DFT results

When the reaction SiI2CH3* → CH3* + SiI2* on Si-terminated TaSi2(10-12) is calculated with rev-vdW-DF2 (remark: not checked against measurements), the ΔE of reaction with adsorbates at infinite separation is 0.14 eV.
We ran rev-vdW-DF2 on H atom transfer from adsorbed (CH$_{3}$)$_{3}$CNH$_{2}$ to the Si-terminated Mo$_{3}$Si(110) surface, leaving (CH$_{3}$)$_{3}$CNH* (remark: not checked against measurements) and found that its ΔE of reaction with adsorbates at infinite separation is 0.10 eV.
We ran RPBE//rev-vdW-DF2 on the dissociation of adsorbed CHNH into adsorbed CH and NH on Si-terminated C49 TiSi$_{2}$(021) (lattice parameters a < c < b) (remark: not checked against measurements) and found that its ΔE of reaction with adsorbates at infinite separation is -1.04 eV.
We ran r2SCAN+rVV10 on the reaction Ge (adatom) + In (top layer) → Ge (top layer) + In (adatom) (an adatom's exchange into the top layer) on bare InN(10$\bar{1}$0) surface (in-plane supercell area 1.61 nm²) (remark: not checked against measurements) and found that its net energy change on reaction, ΔE is -1.01 eV.
We ran r2SCAN+rVV10 on the reaction Ru(EtCp)2 → Ru(EtCp)* + EtCp* (Ru(EtCp)2 = bis(ethylcyclopentadienyl)ruthenium) on clean amorphous Al$_{2}$O$_{3}$ (in-plane cell area 1.11 nm²) (remark: not checked against measurements; one patch of a glass that a learned potential made) and found that its reaction energy to the adsorbed products, relative to the separated reactants is 0.14 eV.
When the reaction [C2H3O2]* + MoO2Cl2 → Cl* + [C2H3O2]MoO2Cl* at a full inhibitor layer of acetic acid (bound by AcOH + OH* → C2H3O2* + H2O; 3.9 per nm²) on non-crystalline Ta$_{2}$O$_{5}$ with 4.7 surface OH groups per square nanometer (in-plane cell area 1.27 nm²) is calculated with rev-vdW-DF2//r2SCAN+rVV10 (remark: not checked against measurements; in the adsorbed product the ligand only bridges to the surface; one patch of a glass that a learned potential made; the reference layer relaxed to a lower form; the slab has a lower form), the reaction energy to the adsorbed products, relative to the separated reactants is -0.50 eV.
We ran r2SCAN+rVV10//rev-vdW-DF2 on the elementary step CH$_{3}$CHCH$_{3}$* → CH$_{3}$CCH$_{3}$* + H* at the Ni/Si-terminated (111) surface of NiSi (remark: not checked against measurements) and found that its ΔE of reaction with adsorbates at infinite separation is 0.29 eV.
We ran r2SCAN+rVV10//rev-vdW-DF2 on the reaction CNH* → NH* + C* on Si-terminated ZrSi2(021) (axes c < a < b) (remark: not checked against measurements) and found that its ΔE of reaction with adsorbates at infinite separation is -1.55 eV.
When dissociation of adsorbed cyclo[C(CHCH$_{3}$)CHCHCHCH] into cyclo[C(CHCH$_{2}$)CHCHCHCH]* and H* on Mo(110) is calculated with optB88-vdW//rev-vdW-DF2 (remark: not checked against measurements), the ΔE of reaction with adsorbates at infinite separation is -0.74 eV.
When the surface reaction Al(iPr-amd)(C$_{2}$H$_{5}$)$_{2}$(ads) → Al(C$_{2}$H$_{5}$)$_{2}$(ads) + iPr-amd(ads) on CoAl(110) (Al/Co termination) (iPr-amd: N,N'-diisopropylacetamidinate) is calculated with rev-vdW-DF2 (remark: this method puts whole depositions too far uphill), the ΔE of reaction with adsorbates at infinite separation is -0.50 eV.
We ran r2SCAN+rVV10//rev-vdW-DF2 on the reaction SiF2I2* → SiF2I* + I* on Si-terminated NbSi2(10-12) (remark: not checked against measurements) and found that its ΔE of reaction with adsorbates at infinite separation is -1.63 eV.
When the elementary step AlFI$_{3}$* → AlFI$_{2}$* + I* at the Al/Rh-terminated (110) surface of RhAl is calculated with rev-vdW-DF2 (remark: this method puts whole depositions too far uphill; an adsorbate has partly split; a bond is so stretched that an adsorbate may be little more than its pieces), the ΔE of reaction with adsorbates at infinite separation is -0.44 eV.